First-principles data

1. Al2 Ni1(100) surface (Immm, orthorhombic), 6.2 Å film: vdW-DF-cx workfunction 4.37 eV
2. Al3 Ti2(100) surface (I4/mmm, tetragonal), 7.0 Å film: PBEsol workfunction 3.65 eV
3. Ru1 Si2 Ti2(100) surface (P4/mbm, tetragonal), 9.2 Å film: HSE06 workfunction 4.37 eV
4. lithium monoarsenide(010) surface (P21/c, monoclinic), 10.5 Å film: WC workfunction 4.17 eV